{"formula": "In2BiSb", "sg": "P-4m2", "xc": "HSE06", "computed E_gap with SO coupling [eV]": 0.00}
{"formula": "RaMoO4", "sg": "I41/a", "xc": "HSE06", "computed minimum vertical gap between the valence and conduction bands [eV]": 5.64, "computed E_gap with SO coupling [eV]": 5.61, "computed min. direct gap (incl. SOC) [eV]": 5.61}